HfO2 (space group Pca21), In on Hf's site, charge +1, spin 1, about C1 symmetry, nucleus: O with 2 Hf at 2.03 to 2.14 Å, 1 O at 2.34 Å and 1 In at 2.44 Å, 2.97 Å from the atom with the most spin
functional: HSE06
remark: a lower, rearranged state exists; the electron may be partly the host's own
¹⁷O principal hyperfine coupling constant (smallest in magnitude): 19.8 MHz
¹⁷O HFC principal value Aii (second largest in magnitude): 21.2 MHz
oxygen-17 hyperfine interaction tensor eigenvalue farthest from zero: -105 MHz
core spin-polarisation contribution to A_iso(¹⁷O): 36.0 MHz

alpha-Al2O3, complex formed by Zn replacing Al and C replacing O, charge -1, spin 1, about C1 symmetry, nucleus: O with 4 Al at 1.84 to 1.97 Å, 2.71 Å from the atom with the most spin
functional: HSE06
¹⁷O principal hyperfine coupling constant (smallest in magnitude): -10.3 MHz
¹⁷O HFC principal value Aii (second largest in magnitude): -10.5 MHz
oxygen-17 hyperfine interaction tensor eigenvalue farthest from zero: -20.0 MHz
core spin-polarisation contribution to A_iso(¹⁷O): 2.24 MHz